Computed values

Compound & Case & Theory & Remark & Result \\
\hline
Ge dangling bond back-bonded to three Ge atoms near the SiO$_{2}$/Ge(001) interface & 1.1 Å into the Ge from interface 2, total charge 0, reaction: Ge• + H2O → Ge-OH + H & HISS + transition-state theory with a kT/h prefactor & one path at one site in one model; the released atom ends up bonded, not free; a higher saddle may be missing; not checked against measurements & log10(k$_{f}$/s⁻¹) with zero-point energy correction at 125 °C -8.5; log10(k$_{f}$/s⁻¹) with zero-point energy correction at 400 °C 0.5; log10 of the ZPE-corrected reverse rate constant in s⁻¹ at 125 °C 4.5; log10 of the ZPE-corrected reverse rate constant in s⁻¹ at 400 °C 8.2 \\
Ge dangling bond back-bonded to three Ge atoms near the GeO$_{2}$/Ge(001) interface & 1.5 Å into the Ge from interface 2, total charge 0, reaction: Ge• + H2O → Ge-OH + H & HISS + transition-state theory with a kT/h prefactor & one path at one site in one model; more than one step, with one saddle converged; not checked against measurements & log10(k$_{f}$/s⁻¹) with zero-point energy correction at 125 °C -4.6; log10(k$_{f}$/s⁻¹) with zero-point energy correction at 400 °C 2.8 \\
O vacancy near the SiO$_{2}$/polar-GaN interfaces & 6.1 Å into the amorphous SiO2 from interface 1, the Ga face, (0001), of GaN against SiO2, total charge +1, reaction: Si-H-Si → Si-Si + H on a nearby anion & r²SCAN + transition-state theory with a kT/h prefactor & one path at one site in one model; more than one step, with one saddle converged; not checked against measurements & log10(k$_{f}$/s⁻¹) with zero-point energy correction at 125 °C -11.5; log10(k$_{f}$/s⁻¹) with zero-point energy correction at 400 °C -1.3 \\
threefold-coordinated Si atom bonded to two Si and one O, close to the HfSiO$_{4}$/Si(001) interface & 0.7 Å into the Si from interface 1, the upper (001) face of Si against HfSiO4, total charge +1, reaction: Si-H + H in a bond of the channel → bare Si + H2 & r²SCAN + transition-state theory with a kT/h prefactor & one path at one site in one model; the reactants have a lower arrangement; the same calculation in HSE06 missed its lab check & log10(k$_{f}$/s⁻¹) with zero-point energy correction at 125 °C 2.4; log10(k$_{f}$/s⁻¹) with zero-point energy correction at 400 °C 6.9 \\
an As dangling bond (backed by two Ga and one Al) near the interface of Al2O3 on As-terminated GaAs(001) & 1.0 Å into the GaAs from interface 2, the lower As-terminated (001) face of GaAs against Al2O3, total charge 0, reaction: As-H → bare As + H on a nearby anion & r²SCAN + transition-state theory with a kT/h prefactor & one path at one site in one model; not checked against measurements & log10(k$_{f}$/s⁻¹) with zero-point energy correction at 125 °C -9.4; log10(k$_{f}$/s⁻¹) with zero-point energy correction at 400 °C 0.0; log10 of the ZPE-corrected reverse rate constant in s⁻¹ at 125 °C 9.0; log10 of the ZPE-corrected reverse rate constant in s⁻¹ at 400 °C 10.8 \\
near-interface Si dangling bond with three C back-bonds at SiO$_{2}$ on both polar faces of 4H-SiC, in model 3 & 0.6 Å into the 4H-SiC from interface 1, the Si face, (0001), of 4H-SiC against SiO2, total charge -1, reaction: Si-H + H in a bond of the channel → bare Si + H2 & r²SCAN + transition-state theory with a kT/h prefactor & one path at one site in one model; the bonds that change differ from those named; the same calculation in HSE06 missed its lab check & log10(k$_{f}$/s⁻¹) with zero-point energy correction at 125 °C -5.6; log10(k$_{f}$/s⁻¹) with zero-point energy correction at 400 °C 2.2; log10 of the ZPE-corrected reverse rate constant in s⁻¹ at 125 °C 0.8; log10 of the ZPE-corrected reverse rate constant in s⁻¹ at 400 °C 6.0 \\
DB_Si (back-bonded to 1 Ge + 1 O + 1 Si) in the near-interface region of SiO$_{2}$/Si$_{0.5}$Ge$_{0.5}$(001) with Si$_{0.5}$Ge$_{0.5}$ strained in plane to Si & 0.7 Å into the Si0.5Ge0.5 from interface 2, total charge 0, reaction: Si-H + H2O → Si-OH + H2 & HISS + transition-state theory with a kT/h prefactor & one path at one site in one model; the bonds that change differ from those named; an end point may not be fully relaxed; not checked against measurements & log10(k$_{f}$/s⁻¹) with zero-point energy correction at 125 °C -7.5; log10(k$_{f}$/s⁻¹) with zero-point energy correction at 400 °C 1.1; log10 of the ZPE-corrected reverse rate constant in s⁻¹ at 125 °C -7.6; log10 of the ZPE-corrected reverse rate constant in s⁻¹ at 400 °C 1.0 \\
regular Si-Si bond near the SiO$_{2}$/Si(001) interface (model 3) & 1.6 Å into the Si from interface 1, total charge 0, reaction: Si-Si + HCl → Si-Cl + H-Si & r²SCAN+rVV10 + transition-state theory with a kT/h prefactor & one path at one site in one model; more than one step, with one saddle converged; not checked against measurements & log10(k$_{f}$/s⁻¹) with zero-point energy correction at 125 °C -3.4; log10(k$_{f}$/s⁻¹) with zero-point energy correction at 400 °C 3.5; log10 of the ZPE-corrected reverse rate constant in s⁻¹ at 125 °C 2.7; log10 of the ZPE-corrected reverse rate constant in s⁻¹ at 400 °C 7.1 \\
O vacancy near the interface of SiO$_{2}$ on Si-strained Si$_{0.75}$Ge$_{0.25}$(001) & 0.9 Å into the Si0.75Ge0.25 from interface 1, total charge 0, reaction: Si-Si + HCl → Si-Cl + H-Si & r²SCAN + transition-state theory with a kT/h prefactor & one path at one site in one model; an end point may not be fully relaxed; more than one step, with one saddle converged; not checked against measurements & log10(k$_{f}$/s⁻¹) with zero-point energy correction at 125 °C 7.6; log10(k$_{f}$/s⁻¹) with zero-point energy correction at 400 °C 10.0; log10 of the ZPE-corrected reverse rate constant in s⁻¹ at 125 °C -7.0; log10 of the ZPE-corrected reverse rate constant in s⁻¹ at 400 °C 1.3 \\
threefold-coordinated Ga with a dangling bond, bonded to two As and one O, near the interface of Al$_{2}$O$_{3}$ on the cation-terminated In$_{0.5}$Ga$_{0.5}$As(001) surface & 0.5 Å into the In0.5Ga0.5As from interface 2, the lower cation-terminated (001) face of In0.5Ga0.5As against Al2O3, total charge -1, reaction: Ga-H → bare Ga + H in a nearby bond & HSE06 + transition-state theory with a kT/h prefactor & one path at one site in one model; the bonds that change differ from those named; not checked against measurements & log10(k$_{f}$/s⁻¹) with zero-point energy correction at 125 °C -3.2; log10(k$_{f}$/s⁻¹) with zero-point energy correction at 400 °C 3.6; log10 of the ZPE-corrected reverse rate constant in s⁻¹ at 125 °C 8.1; log10 of the ZPE-corrected reverse rate constant in s⁻¹ at 400 °C 10.3 \\
O vacancy near the SiO$_{2}$/polar-Al$_{0.25}$Ga$_{0.75}$N interfaces & 3.0 Å into the amorphous SiO2 from interface 1, the metal face, (0001), of Al0.25Ga0.75N against SiO2, total charge 0, reaction: Si-Si + a free H atom → Si• + H-Si, or a bridge of H & HISS + transition-state theory with a kT/h prefactor & one path at one site in one model; not checked against measurements & log10(k$_{f}$/s⁻¹) with zero-point energy correction at 125 °C 9.8; log10(k$_{f}$/s⁻¹) with zero-point energy correction at 400 °C 11.3; log10 of the ZPE-corrected reverse rate constant in s⁻¹ at 125 °C 4.9; log10 of the ZPE-corrected reverse rate constant in s⁻¹ at 400 °C 8.4 \\
an In dangling bond (backed by two P and one O) near the interface of Al2O3 on In-terminated InP(001) & 0.4 Å into the InP from interface 2, the lower cation-terminated (001) face of InP against Al2O3, total charge 0, reaction: In-H + H2O → In-OH + H2 & r²SCAN + transition-state theory with a kT/h prefactor & one path at one site in one model; an end point may not be fully relaxed; the path dips below its start; not checked against measurements & log10(k$_{f}$/s⁻¹) with zero-point energy correction at 125 °C 4.2; log10(k$_{f}$/s⁻¹) with zero-point energy correction at 400 °C 8.0 \\
S vacancy near the interface of amorphous HfO$_{2}$ on single-layer WS$_{2}$ & 1.5 Å into the monolayer WS2 from interface 2, total charge +1, reaction: H in the S vacancy → the vacancy + H on a nearby anion & r²SCAN+rVV10 + transition-state theory with a kT/h prefactor & one path at one site in one model; not checked against measurements & log10(k$_{f}$/s⁻¹) with zero-point energy correction at 125 °C -10.7; log10(k$_{f}$/s⁻¹) with zero-point energy correction at 400 °C -0.8 \\
an O vacancy near the interface of amorphous Al2O3 on monolayer WSe2 & 1.7 Å into the amorphous Al2O3 from interface 1, total charge 0, reaction: the O vacancy + H2 → 2 H on its cations & RPBE + transition-state theory with a kT/h prefactor & one path at one site in one model; may include a change elsewhere in the stack; not checked against measurements & log10(k$_{f}$/s⁻¹) with zero-point energy correction at 125 °C 2.6; log10(k$_{f}$/s⁻¹) with zero-point energy correction at 400 °C 7.1; log10 of the ZPE-corrected reverse rate constant in s⁻¹ at 125 °C -7.5; log10 of the ZPE-corrected reverse rate constant in s⁻¹ at 400 °C 1.1 \\
vacant O site near the boundary between Al$_{2}$O$_{3}$ and GaN(0001) & 1.7 Å into the amorphous Al2O3 from interface 2, the N face, (000-1), of GaN against Al2O3, total charge +1, reaction: H in the O vacancy → the vacancy + H on a nearby anion & HSE06 + transition-state theory with a kT/h prefactor & one path at one site in one model; an end point may not be fully relaxed; more than one step, with one saddle converged; not checked against measurements & log10(k$_{f}$/s⁻¹) with zero-point energy correction at 125 °C -26.2; log10(k$_{f}$/s⁻¹) with zero-point energy correction at 400 °C -10.0 \\